Formula & Symmetry & Case & Theory & Remark & E$_{vac}$ − E$_F$ [eV] \\
\hline
ZrTi$_2$VN$_4$ (zirconium titanium vanadium nitride) & R$\bar{3}$m & (11$\bar{2}$0) surface, d$_{slab}$ = 4.5 Å & DFT-PBEsol & - & 3.3 \\
intermetallic UIrSn & P$\bar{6}$2m & (10$\bar{1}$0) surface, d$_{slab}$ = 6.3 Å & DFT-r2SCAN & - & 3.3 \\
CuNb$_2$Se$_6$ (copper niobium selenide) & - & Sb-for-Se substitution (Sb$_{\mathrm{Se}}$) (site 2 of 3) in a sheet, substitution level 1/18 & BLYP & doubtful & 5.0 \\
Sc$_5$SbSe$_5$ & - & thin (100)-oriented layer, film thickness ~12 Å, plane indexed on the ordered lattice & optB88-vdW & - & 4.0 \\